| formula | symmetry | case | functional | remark | defect formation energy [eV] |
|---|---|---|---|---|---|
| MnNb8 | I4/mmm | neutral interstitial N atom (N_{i}), 27-atom cell, Mn-rich growth conditions | DFT-HSE06 | doubtful: it includes the strain energy of another functional's geometry | -2.62 |
| Ti2NbRu6Al3 | P-3m1 | neutral Nb-on-Ru antisite (next to 4 Al, 3 Nb and 1 Ti), 36-atom cell, from the pure elements | DFT-PBEsol | - | 1.66 |